First-principles data

* Σ3 (111)[1-10] symmetric tilt CSL boundary in CsCl-type NiAl with Al substituted by Sn, substituting on the most compressed Al site, one solute atom per 0.57 nm²: DFT-r2SCAN (remark: not checked against measurements) bulk-to-segregation-site energy difference for the solute, substitutional in bulk NiAl as reference (negative = exothermic segregation) -0.04 eV